Calculated properties

Task: estimate the HSE result for the cesium tin oxide Cs₂Sn₂O₃ (space group R3̄m).
Answer: conduction-band effective mass 0.33 m_e

Q: What does r2SCAN+D3(BJ)-ATM give for the barium calcium hafnium oxide BaCaHf₂O₆ (space group Imm2)?
A: The conduction-band effective mass is 0.85 m_e.

Task: estimate the r²SCAN result for ScAl₃Si₂O₁₀ (space group Pnn2).
Answer: conduction-band effective mass 0.65 m_e

Q: What does r²SCAN give for InAl₄Sb₃As₂ (space group I4̄m2)?
A: The conduction-band effective mass is 0.17 m_e.

Task: estimate the BEEF-vdW result for BaYSe2F (space group P4/mmm).
Answer: conduction-band effective mass 0.37 m_e

Task: estimate the PBEsol+D3(BJ) result for RbSnP (space group R3m).
Answer: conduction-band effective mass 0.34 m_e

Q: What does GGA-PBEsol give for Sc₄GaB₃O₁₂ (space group P1̄)?
A: The conduction-band effective mass is 0.60 m_e.

Q: What does SCAN give for In2GaAlSb4 (space group I-4) (remark: doubtful: the gap is so narrow that the bands may be inverted)?
A: The conduction-band effective mass is 0.01 m_e.

Q: What does vdW-DF2 give for the barium strontium arsenide Ba₂SrAs₂ (space group P3̄m1)?
A: The conduction-band effective mass is 0.16 m_e.

Task: estimate the GGA-PBEsol result for the yttrium scandium gallium nitride YSc₃Ga₂N₆ (space group P2/m).
Answer: conduction-band effective mass 0.20 m_e

Q: What does PBEsol+D3 give for NaLi₃H₄Se₄ (space group C2)?
A: The conduction-band effective mass is 0.37 m_e.

Task: estimate the GGA-PBEsol result for CsK2F3 (space group P-3m1).
Answer: conduction-band effective mass 0.46 m_e

Task: estimate the r2SCAN+D3(BJ) result for SiGeS₄ (space group P2₁).
Answer: conduction-band effective mass 0.97 m_e

Q: What does LDA give for Cd₄SSe₂Te (space group P4̄m2)?
A: The conduction-band effective mass is 0.04 m_e.

Q: What does r2SCAN+rVV10 give for CaB₂ZrO₆ (space group R3̄c)?
A: The conduction-band effective mass is 2.02 m_e.

Task: estimate the r²SCAN result for the magnesium yttrium bismuth oxide Mg₂YBiO₆ (space group R3).
Answer: conduction-band effective mass 0.54 m_e

Q: What does LDA give for the rubidium silver gold sulfide RbAg₂AuS₂ (space group C2/m)?
A: The conduction-band effective mass is 0.37 m_e.

Q: What does r²SCAN give for RbCaCO₃F (space group P6̄m2)?
A: The conduction-band effective mass is 0.57 m_e.

Q: What does r2SCAN+D4+SOC give for Fr2NaAlF6 (space group Fm-3m)?
A: The conduction-band effective mass is 0.41 m_e.

Task: estimate the MGGAC result for Al₃P₂As (space group P3m1).
Answer: conduction-band effective mass 0.33 m_e

Task: estimate the AM05+U result for CdBe3S2Te2 (space group Pm).
Answer: conduction-band effective mass 0.23 m_e

Q: What does r2SCAN+D3(BJ) give for Fr₂Ga₂P₂O (space group C2/m)?
A: The conduction-band effective mass is 0.30 m_e.

Q: What does r2SCAN+D3(BJ) give for Zn₂OCl₂ (space group P3̄m1)?
A: The conduction-band effective mass is 0.32 m_e.

Task: estimate the GGA-PBEsol result for InGa₃Ge₄O₁₄ (space group R3̄m).
Answer: conduction-band effective mass 0.19 m_e

Task: estimate the WC result for BaSrAuBi (space group F-43m).
Answer: conduction-band effective mass 0.12 m_e

Task: estimate the GGA-PBEsol result for Cs2SrMnI5Br (space group I4mm) (remark: doubtful).
Answer: conduction-band effective mass 1.57 m_e

Task: estimate the PBEsol+D3(BJ) result for NaSbF6 (space group R-3) (on the lattice of NaBiF6).
Answer: conduction-band effective mass 0.88 m_e

Q: What does PBEsol+D3 give for Mg2Si2P3Sb (space group C2)?
A: The conduction-band effective mass is 0.30 m_e.

Q: What does r²SCAN give for Cs2Pb2O3 (space group R-3m)?
A: The conduction-band effective mass is 0.34 m_e.

Q: What does AM05 give for the zinc yttrium oxide ZnY₂O₄ (space group Fd3̄m)?
A: The conduction-band effective mass is 0.34 m_e.

Task: estimate the r2SCAN+D3(BJ)-ATM result for RbCaAt₃ (space group P6₃/mmc).
Answer: conduction-band effective mass 0.28 m_e

Q: What does HSE give for the sodium beryllium antimonide NaBeSb (space group P6̄m2)?
A: The conduction-band effective mass is 0.34 m_e.